DFT results

When monoclinic SrHPO3·H2O (P21/c, #14) is calculated with HSE06 hybrid DFT, the calculated bandgap is 7.7 eV.

We ran HSE06 hybrid DFT on cubic Ra2CaOsO6 (Fm-3m, #225) and found that its calculated bandgap is 1.1 eV.

We ran HSE06 hybrid DFT on Tl2PbMnCl6 (P-1) and found that its calculated bandgap is 4.1 eV.

We ran HSE06 hybrid DFT on monoclinic C10H8CoN2S2 (C2/c, #15) and found that its calculated bandgap is 3.2 eV.

When monoclinic C8H14N2O5 (Cc, #9) is calculated with HSE06 hybrid DFT, the calculated bandgap is 5.8 eV.

We ran HSE06 hybrid DFT on hexagonal AgNb3Se6 (P63/mcm, #193) and found that its calculated bandgap is 0.0 eV.

We ran HSE06 hybrid DFT on trigonal PaPuMoO6 (P-31c, #163) and found that its calculated bandgap is 0.9 eV.

We ran HSE06 hybrid DFT on monoclinic K5USe5 (C2/m, #12) and found that its calculated bandgap is 2.0 eV.

When monoclinic AgFe(SO4)2 (C2/m, #12) is calculated with HSE06 hybrid DFT, the calculated bandgap is 2.6 eV.

We ran HSE06 hybrid DFT on Ba3AmTa2O9 (P-3m1) and found that its calculated bandgap is 0.3 eV.

When K3NaF6 (C2/c) is calculated with HSE06 hybrid DFT, the calculated bandgap is 2.8 eV.

We ran HSE06 hybrid DFT on orthorhombic Y4O4Se3 (Amm2, #38) and found that its calculated bandgap is 2.0 eV.

We ran HSE06 hybrid DFT on monoclinic C7H10CuF6NS2 (C2/c, #15) and found that its calculated bandgap is 3.3 eV.

When tetragonal Rb2NaPdF6 (I4/mmm, #139) is calculated with HSE06 hybrid DFT, the calculated bandgap is 2.7 eV.

When tetragonal Ba2PdO4 (I4/mmm, #139) is calculated with HSE06 hybrid DFT, the calculated bandgap is 0.0 eV.

We ran HSE06 hybrid DFT on hexagonal KZnAs (P-6m2, #187) and found that its calculated bandgap is 1.1 eV.